DFT results

Formula; Case; Functional; Remark; Anharmonic wavenumber (Morse estimate) [cm-1]
OH-terminated α-cristobalite SiO₂(101) with 4.9 single Si-OH groups per nm²; "band of the O-H stretch of weakly hydrogen-bonded OH bonded to Si (the higher in wavenumber of 2 such; one mode per cell) at the reacting site before the step Mg-O-H* + Hf(NMe2)4 → Mg-O-Hf(NMe2)3* + HNMe2 (earlier: MgCp2 binds at O-H and loses Cp as CpH, then H2O replaces the grafted group's Cp with OH, releasing CpH), 1.6 nm² cell"; r2SCAN+rVV10; "such values missed their lab check in r2SCAN+rVV10; other bonds also changed, which the equation doesn't show; rough for a hydrogen-bonded group"; 3491